With DFT (r2SCAN), we obtain for FePd12Sn3 (P4/mmm) a Fe-projected spin moment magnitude from a calculation with spin-orbit coupling of 3.63 μ_B and a net spin magnetic moment including spin–orbit interaction of 4.79 μB per formula unit.
With DFT (r2SCAN), we obtain for Zr3Co2RhGa3 (P-62m) a Fermi-level density of states of 0.61 per eV per atom.
Calculations on Rb2WI2Cl4 (I4/mmm) with r²SCAN+U+rVV10 yield a V/N of 32.5 Å^3/atom.
Calculations on Rb3CrNp2S6 (C2/m) with r²SCAN+rVV10 yield a magnetic moment per atom of 0.00 Bohr magnetons per atom.
Calculations on Na3Li2SbO5 (C2/m) with r²SCAN shifted to the HSE06 gap yield a static index of refraction (electronic only) of 1.69, a high-frequency relative permittivity of 2.87, an index of refraction at 589 nm of 1.72, a long-wavelength Δn of 0.007, a Δn at 589 nm of 0.010 and a Vd of 32.
Calculations on Fe2Ga (P63/mmc) with DFT (r2SCAN) yield a V/N of 12.6 Å^3/atom.
Calculations on Fe2CoSi (P4mm) with DFT (r2SCAN) yield a shear modulus of elasticity of 114 GPa, an elastic modulus of 290 GPa, a Poisson ratio of 0.27, a mass density of 7.53 g/cm³, a bulk modulus B of 213 GPa and an A^U of 0.33.
Calculations on Rb3La2DySe6 (C2/m) with r²SCAN+rVV10 yield an E_form of -2.07 eV/atom.